DFT results

Formula, System, Functional, Magnetic moment within the departing fragment's atomic spheres (at 115.41 fs) [μB], Magnetic moment within the departing fragment's atomic spheres (at 140.88 fs) [μB], Magnetic moment within the departing fragment's atomic spheres (at 175.97 fs) [μB], Magnetic moment within the departing fragment's atomic spheres (at 207.69 fs) [μB], Magnetic moment within the departing fragment's atomic spheres (at 242.48 fs) [μB]
"rearranged form of bare monoclinic HfO2(001), then modified (O replaced by 2 F: 2.8 per nm²)", "recoil ejection of HfF from the surface, kick along the outward normal to the group HfF as a whole with ligands that it shared with its neighbours, which has 4 Hf-O, 1 Hf-F and 1 F-Hf bonds to the surface and whose Hf lies 1.21 Å below the highest atom, 1.06 nm² cell at 0 K, one trajectory after a recoil of 21.16 eV, the departing fragment being the kicked atoms with any ligands that hung on them, less any that have broken away", r2SCAN molecular dynamics, 0.00, 0.00, 0.00, 0.00, 0.00